Simulation summary

crystal  space group  functional  result
LiO2  Pbca  r2SCAN meta-GGA  EFG V_zz (Li) 0.21 ×10²¹ V/m²; η of the EFG at Li 0.46; Li quadrupolar coupling constant C_Q (absolute value) 0.205 MHz; highest ν_NQR(Li) 0.106 MHz
C6H16N2O6P2Pb  C2/c  r²SCAN+rVV10  EFG V_zz (P) 3.37 ×10²¹ V/m²; η of the EFG at P 0.61